First-principles data

LDA on r2SCAN+rVV10 geometries run on tetragonal (P4mm) BaTiO3(001) sandwiched between short-circuited Pt(001) electrodes, 17-cation-plane film, BaO-ended, fcc Pt epitaxially strained to the film, abrupt interfaces, one polar domain, outermost cation layer at the top interface 100 % La, negative bound charge at the top interface (remark: not checked against measurements) finished: shift in the top-electrode electron injection barrier, referenced to the stoichiometric interface = 0.37 eV
PBEsol on r2SCAN+rVV10 geometries run on a shorted capacitor of polar (Pca21) Hf0.5Zr0.5O2 (001) between Ta-ended TaN(111) electrodes, 8 cation planes thick, ordered alloy, rock-salt TaN strained to fit the film, abrupt single-domain model, polarization counted from cubic fluorite, with 1/2 O added and 1/2 H added for each outermost cation at its top interface, polarized away from the top interface (remark: not checked against measurements; an electrode reconstructed; a band edge may be pinned at the Fermi level; an electrode reconstructed in the reference capacitor) finished: shift in the top-electrode electron injection barrier, referenced to the stoichiometric interface = -0.63 eV
TASK on r2SCAN+rVV10 geometries run on shorted MFM stack of RuAl(110)/o-Hf0.5Zr0.5O2(001) (Pca21)/RuAl(110), 8 cation planes thick, ordered alloy, CsCl-type RuAl strained to fit the film, abrupt single-domain model, polarization counted from cubic fluorite, with 1/2 O removed for each outermost cation at its top interface, polarized away from the top interface (remark: not checked against measurements) finished: shift in the top-electrode electron injection barrier, referenced to the stoichiometric interface = -0.22 eV
RPBE on r2SCAN+rVV10 geometries run on short-circuited Mo(110)/wurtzite Al0.67Sc0.33N(0001)/Mo(110) capacitor, 8 cation planes thick, ordered alloy with zigzag chains of the rarer cation, bcc Mo strained to fit the film, abrupt single-domain model, with 1 N removed and 1 O added for each outermost cation at its top interface, polarized toward the top interface (remark: not checked against measurements) finished: shift in the top-electrode electron injection barrier, referenced to the stoichiometric interface = -0.50 eV
PBEsol on r2SCAN+rVV10 geometries run on Pca2_1 Hf0.5Zr0.5O2(111) ferroelectric capacitor with Rh(111) electrodes under short-circuit boundary conditions, 6 cation planes thick, ordered alloy, fcc Rh strained to fit the film, abrupt single-domain model, polarization counted from cubic fluorite, with 1/2 O removed and 1/2 F added for each outermost cation at its top interface, polarized toward the top interface (remark: not checked against measurements) finished: shift in the top-electrode electron injection barrier, referenced to the stoichiometric interface = -0.16 eV
r2SCAN+rVV10 run on wurtzite AlN(0001) film sandwiched between Ti-terminated TiN(111) electrodes under short-circuit conditions, 8 cation planes thick, rock-salt TiN strained to fit the film, abrupt single-domain model, with 1/3 N added for each outermost cation at its top interface, polarized toward the top interface (remark: not checked against measurements; sensitive to spin in the reference capacitor) finished: shift in the top-electrode electron injection barrier, referenced to the stoichiometric interface = 0.52 eV